DFT results

Within DFT-HSE06, Ti2V2N [P4/mmm] (remark: doubtful: the cell and its end members may not have kept one structure) is found to have a ΔE_mix vs. Pm-3m Ti4N and Pm-3m V4N of -38.94 meV atom⁻¹.